Crystal	Symmetry	System	Functional	Result
Ag3CuAu2Sn2	Amm2	-	DFT (r2SCAN)	formation energy per atom 0.03 eV per atom
Pb3Si3Sn2	Amm2	-	DFT (r2SCAN)	average DOS within approximately ±0.4 eV of the Fermi level 0.179 states/eV per atom; ω_max(Γ) of the simulation cell 368.4 1/cm
indium(III) nitride	P-6m2	-	hybrid DFT (HSE06)	average DOS within approximately ±0.2 eV of the Fermi level 0.061 states/eV per atom
MgZnO2	Pmmn	-1.5% biaxial strain in the (100) plane	DFT (PBEsol)	strain energy 5.352 meV atom⁻¹; ⟨σ_∥⟩ (tension positive) -5.409 GPa